Simulation summary

Crystal & Space group & Case & Method & Remark & Formation energy [eV] \\
\hline
Hf3TiIr12 & P4/mmm & neutral Hf vacancy (site 1 of 2), 32-atom cell, from the pure elements & SevenNet-0 (machine-learned potential) & - & 5.61 \\
Y4AsP2 & P21/m & neutral P-on-As antisite, 28-atom cell, from the pure elements & DFT (r2SCAN) & - & 0.09 \\
Hf$_{3}$PtS$_{8}$ & - & neutral vacant sulfur site (site 4 of 4) in a sheet, supercell size: 36 atoms, reference: pure elements & DFT-PBEsol & - & 1.70 \\
filled skutterudite Co$_{4}$SnSb$_{12}$ & - & neutral vacant antimony site, supercell size: 34 atoms, reference: pure elements & DFT-PBEsol & doubtful & -0.60 \\
ScZr9In2 & P4/mmm & neutral Sc-on-In antisite, 24-atom cell, from the pure elements & DFT (r2SCAN) & - & 1.53 \\
In6P4AsSb & C2 & neutral O interstitial, 36-atom cell, from the pure elements & DFT-PBEsol & - & -1.52 \\
HfTaSnSe$_{6}$ & Cm, no. 8 & neutral vacant selenium site (next to 2 Hf and 1 Ta), supercell size: 27 atoms, reference: pure elements & MACE-MPA-0 (machine-learned potential) & doubtful: it includes the strain energy of another functional's geometry & 2.11 \\
MgZn$_{6}$Te$_{7}$ & R3m, no. 160 & neutral tellurium interstitial, supercell size: 42 atoms, reference: pure elements & hybrid DFT (HSE06) & doubtful: it includes the strain energy of another functional's geometry & 1.95 \\
TaNb$_{2}$Mn$_{3}$ & P4/mmm, no. 123 & neutral hydrogen at an interstitial site, supercell size: 24 atoms, reference: pure elements & DFT-PBEsol & - & 0.08 \\
GaBPSb & P3m1, no. 156 & neutral gallium interstitial, supercell size: 36 atoms, reference: pure elements & PBEsol+D3 & doubtful: it includes the strain energy of another functional's geometry & 3.18 \\
beryllium dihydride & I$\bar{4}$2d, no. 122 & neutral vacant hydrogen site, beryllium-rich, 48 atoms/cell & hybrid DFT (HSE06) & doubtful: it includes the strain energy of another functional's geometry & 1.65 \\
WMo2AlN4 & P3m1 & neutral Mo vacancy (site 1 of 2), 32-atom cell, from the pure elements & PET-OMAD-S (machine-learned potential) & - & 1.40 \\